Calculated properties

[PBE] Pb2TiSnO6 [Fm-3m]: CBM effective mass = 0.30 m0
[GFN1-xTB (tight binding)] 6H-SiC, under biaxial strain of +1% in the (10-10) plane: CBM effective mass = 0.60 m0 [lab value: unstrained SiC (6H, P63mc): electron mass 0.61 m_e]
[PBEsol] SrAl2ZrO6 [P4/mmm]: CBM effective mass = 0.60 m0
[non-SCC DFTB+LJ (tight binding)] hexagonal BN, +0.8% uniaxial strain parallel to [11-20]: CBM effective mass = 0.58 m0